Calculated properties

When manganese at the commensurate interface between Cu(111) and the Ta-terminated (0001) surface of trigonal Ta₂N (lowest-energy site, one solute atom per 0.72 nm², 13:9 surface unit cell match, twist angle 13.9°, Ta₂N strain -1.2% and -1.2%) is calculated with r2SCAN (remark: an idealized interface, with no sites tried inside the Ta2N), the shortest Mn-Cu distance from the solute is 2.56 Å, the Bader charge of the Mn solute is 0.70 e, the Hirshfeld magnetic moment of the Mn solute is 3.89 μB and the Voronoi volume of the Mn solute is 12.2 Å³.